Computed values

LDA run on MoSSe, chlorine dopant on a selenium site in a sheet, Cl doping level: 12.5% finished: total magnetization of the cell = 0.968 Bohr magnetons, highest spin magnetic moment among all atomic sites = 0.593 Bohr magnetons
GGA-PBEsol run on corundum-type Ga₂O₃, neutral vacancy on the gallium sublattice, periodic cell with 40 atoms finished: total magnetization of the cell = 3 Bohr magnetons, highest spin magnetic moment among all atomic sites = 0.386 Bohr magnetons
revPBE run on layered hexagonal AlN (P6₃/mmc, No. 194), neutral interstitial nitrogen, periodic cell with 48 atoms finished: total magnetization of the cell = 1 Bohr magnetons, highest spin magnetic moment among all atomic sites = 0.306 Bohr magnetons
PBEsol+D3 run on AlAs (Imm2, No. 44), lead dopant on an aluminum site, 1-in-16 doping, with -1.5% equibiaxial strain parallel to (110) (remark: doubtful: the moment doesn't fit the electron count, so bands are partly filled on this k-mesh) finished: total magnetization of the cell = 0.705 Bohr magnetons, highest spin magnetic moment among all atomic sites = 0.108 Bohr magnetons
optB86b-vdW run on schiavinatoite (BNbO₄), neutral vacancy on the boron sublattice, periodic cell with 36 atoms (remark: doubtful: the moment doesn't fit the electron count, so bands are partly filled on this k-mesh) finished: total magnetization of the cell = 2.852 Bohr magnetons, highest spin magnetic moment among all atomic sites = 0.462 Bohr magnetons
HSEsol run on GaSe, neutral gallium-on-selenium antisite defect in a sheet, periodic cell with 36 atoms (remark: doubtful) finished: total magnetization of the cell = 1 Bohr magnetons
GGA-PBEsol run on Ga₃As₂Sb (Imm2, No. 44), iron dopant on a gallium site (next to 2 As and 2 Sb), Fe doping level: 16.7% (remark: doubtful: the moment doesn't fit the electron count, so bands are partly filled on this k-mesh) finished: total magnetization of the cell = 2.711 Bohr magnetons, highest spin magnetic moment among all atomic sites = 2.296 Bohr magnetons
GGA-PBE run on SrB₄S₇ (Pmn2₁, No. 31), arsenic dopant on a sulfur site (site 4 of 4), As doping level: 3.57% finished: total magnetization of the cell = 1 Bohr magnetons, highest spin magnetic moment among all atomic sites = 0.285 Bohr magnetons